DFT results

LAK on r²SCAN geometries predicts that a Ga atom (bonded to 4 O; 2.59 Å from the defect) at interstitial H (charge -1; as a hydroxyl; nearest metals Zn at 2.2 Å, In at 2.6 Å, Ga at 2.6 Å, In at 2.7 Å and In at 2.8 Å) in amorphous InGaZnO4 generated with a cooling rate of 3 K/ps (remark: such values missed their lab check; a learned potential made the glass; metals trap two of the electrons, and in HSE06 such forms are almost never as stable as charge +1; includes a lasting rearrangement of the glass) has a gallium-71 quadrupolar coupling C_Q of 13.3 MHz.